Q: What does r2SCAN+rVV10 give for a surface Hf atom (bonded to 6 O, and to Cl of the adsorbate; 1.5 Å below the adsorbate-free surface's top heavy atom) beside intact adsorbed SiH3Cl on hydroxyl-covered monoclinic HfO₂(-111) with OH densities of 2.3 nm⁻² (terminal) and 2.3 nm⁻² (bridging) (coverage 0.76 per nm²) (remark: partly dissociated, with a bond stretched by over 18%; at best metastable, as a reacted form is lower)?
A: The length of the shortest hafnium–oxygen bond is 1.99 Å, the longest Hf–O bond length is 2.40 Å and the bond length between surface Hf and adsorbate Cl is 2.55 Å.